We ran r2SCAN, by a search for non-collinear orders on NaMnInS3 [P63mc] and found that its net moment with spins free to turn is 0.00 μB per formula unit.
We ran r2SCAN+U, by a search for non-collinear orders on sodium trifluoromanganate [R3m] and found that its net moment with spins free to turn is 0.00 μB per formula unit.
When Mn2Ir4ZnGa [P4/mmm] is calculated with r2SCAN, by a search for non-collinear orders, the net moment with spins free to turn is 0.00 μB per formula unit.
We ran LDA, by a search for non-collinear orders on Mn4Si [I4/m] and found that its net moment with spins free to turn is 0.00 μB per formula unit.
When YMnGa [P-62m] is calculated with r2SCAN, by a search for non-collinear orders, the net moment with spins free to turn is 0.00 μB per formula unit.
We ran r2SCAN, by a search for non-collinear orders on LuMn4Al8 [I4/mmm] and found that its net moment with spins free to turn is 0.00 μB per formula unit.
We ran r2SCAN+U, by a search for non-collinear orders on Zn3Fe2O6 [R3m] and found that its net moment with spins free to turn is 0.00 μB per formula unit.